DFT results

At the LAK on r2SCAN geometries level, an In atom (neighbours O at 2.12, 2.15, 2.16 and 2.25 Å; H at 1.86 Å; nearest metal Zn at 2.97 Å; 1.86 Å from the defect) at an O vacancy holding one H (charge +1; as H on metal; the missing O was bonded to 2 In and 1 Zn; nearest metals In at 2.0 Å, In at 2.1 Å, Zn at 2.2 Å, Zn at 3.1 Å and Ga at 3.2 Å) in amorphous InGaZnO4 of low density (5.24 g/cm³) (remark: such values missed their lab check, which had only other elements; a learned potential made the glass) shows a quadrupole coupling C_Q of ¹¹⁵In of 221 MHz and a field-gradient asymmetry η of 0.20.